Calculated properties

Crystal & Symmetry & System & Method & Remark & Surface energy [J/m²] \\
\hline
Al4As3Sb & Cm & (010) surface, 10.4 Å film & PET-OMAD-S+D3(BJ) (machine-learned potential) & - & 0.97 \\
B2NP & #160 & (11-20)-oriented surface, thickness t = 7.2 Å & PET-OMat-S (machine-learned potential) & - & 0.51 \\
PdTe2 & P-3m1 & (11-20) surface, 10.1 Å film & DFT-PBE & doubtful: it includes the strain energy of another functional's geometry & 0.55 \\
Co2Fe5Ni3 & #10 & (110)-oriented surface, thickness t = 6.4 Å & DFT-PBEsol & - & 2.86 \\
ReSTe & F-43m & (001) surface, 10.0 Å film & DFT (LDA) & doubtful: it includes the strain energy of another functional's geometry & 0.83 \\
Pb3SSe2 & Immm & (100) surface, 8.5 Å film & MACE-MPA-0 (machine-learned potential) & - & 0.21 \\
L12 MnZn3 & #221 & (111)-oriented surface, thickness t = 8.8 Å & DFT (LDA) & not the ground state; doubtful: it includes the strain energy of another functional's geometry & 1.49 \\
CdZnTe2 & P3m1 & (11-20) surface, 9.0 Å film & PET-OMAD-S (machine-learned potential) & - & 0.22 \\